First-principles data

With r²SCAN, we obtain for Ag2CdGeTe4 in I-4 a lowest energy change on exchanging the positions of two dissimilar atoms of 0.16 eV.
Calculations on CaAcHg2 in #225 with r²SCAN yield a lowest energy change on exchanging the positions of two dissimilar atoms of 0.43 eV.
With r²SCAN, we obtain for ScRuZn2 in #139 a lowest energy change on exchanging the positions of two dissimilar atoms of 1.62 eV.
Calculations on Y6WO12 in #148 with r²SCAN yield a lowest energy change on exchanging the positions of two dissimilar atoms of 2.01 eV.
Calculations on V7Ge in #200 with r²SCAN yield a lowest energy change on exchanging the positions of two dissimilar atoms of -0.05 eV.
With r²SCAN, we obtain for Tm2MgGe2 in #127 a lowest energy change on exchanging the positions of two dissimilar atoms of 1.85 eV.
Calculations on LiCuIn2Te4 in #82 with r2SCAN+rVV10 yield a lowest energy change on exchanging the positions of two dissimilar atoms of -0.03 eV.
Calculations on Ni13Zn3 in Amm2 with r²SCAN yield a lowest energy change on exchanging the positions of two dissimilar atoms of -0.15 eV.
With r2SCAN+rVV10, we obtain for CsCu5S3 in Pmma (remark: another defect is cheaper) a lowest energy change on exchanging the positions of two dissimilar atoms of 3.99 eV.
With r²SCAN, we obtain for CuHg2InSe4 in #121 (elements: metals) a lowest energy change on exchanging the positions of two dissimilar atoms of 0.12 eV.
With r²SCAN, we obtain for YTa2N4 in #63 a lowest energy change on exchanging the positions of two dissimilar atoms of 2.43 eV.
Calculations on Ti2GeN in #194 with r²SCAN yield a lowest energy change on exchanging the positions of two dissimilar atoms of 4.78 eV.
Calculations on Y2RhSi in #38 (elements: metals) with r²SCAN yield a lowest energy change on exchanging the positions of two dissimilar atoms of 0.56 eV.
Calculations on SrCaSn in #62 with r²SCAN yield a lowest energy change on exchanging the positions of two dissimilar atoms of 0.41 eV.
With r²SCAN, we obtain for TaSi in #71 a lowest energy change on exchanging the positions of two dissimilar atoms of 4.83 eV.
Calculations on CuAu-ordered Ga0.5Al0.5As in #115 with r²SCAN yield a lowest energy change on exchanging the positions of two dissimilar atoms of -0.01 eV.
Calculations on CuSbSe in #62 with r²SCAN yield a lowest energy change on exchanging the positions of two dissimilar atoms of 1.29 eV.
Calculations on CaSb2Te4 in #166 (elements: metals) with r²SCAN yield a lowest energy change on exchanging the positions of two dissimilar atoms of -0.05 eV.
Calculations on AgNb3O8 in #14 with r²SCAN yield a lowest energy change on exchanging the positions of two dissimilar atoms of 1.69 eV.
Calculations on MnCoAl5 in #123 with r²SCAN yield a lowest energy change on exchanging the positions of two dissimilar atoms of 0.77 eV.
Calculations on Ga2SnTe in #122 with r2SCAN+rVV10 yield a lowest energy change on exchanging the positions of two dissimilar atoms of 0.43 eV.
Calculations on MgSb2O6 in #162 (elements: metals) with r²SCAN yield a lowest energy change on exchanging the positions of two dissimilar atoms of 3.48 eV.
With r2SCAN+rVV10, we obtain for Mg2Sn2As3P in C2 a lowest energy change on exchanging the positions of two dissimilar atoms of 0.81 eV.
Calculations on Tl2BeGeTe4 in I-42m with r²SCAN yield a lowest energy change on exchanging the positions of two dissimilar atoms of 0.35 eV.
With r²SCAN, we obtain for WMn2B4 in #71 a lowest energy change on exchanging the positions of two dissimilar atoms of 0.51 eV.
With r²SCAN, we obtain for Mg2MnPd6 in #136 a lowest energy change on exchanging the positions of two dissimilar atoms of 0.11 eV.
Calculations on NiPt5 in #65 with r²SCAN yield a lowest energy change on exchanging the positions of two dissimilar atoms of 0.17 eV.
With r2SCAN+rVV10, we obtain for LaBiSe in P4/nmm a lowest energy change on exchanging the positions of two dissimilar atoms of 3.59 eV.
With r²SCAN, we obtain for ZnHfN2 in #156 a lowest energy change on exchanging the positions of two dissimilar atoms of 1.24 eV.
With r²SCAN, we obtain for Mn6FeCo5 in #71 a lowest energy change on exchanging the positions of two dissimilar atoms of 0.10 eV.
Calculations on rucklidgeite (PbBi2Te4) with r2SCAN+rVV10 yield a lowest energy change on exchanging the positions of two dissimilar atoms of 0.30 eV.
Calculations on TbPdGe in Pnma with r²SCAN yield a lowest energy change on exchanging the positions of two dissimilar atoms of 1.13 eV.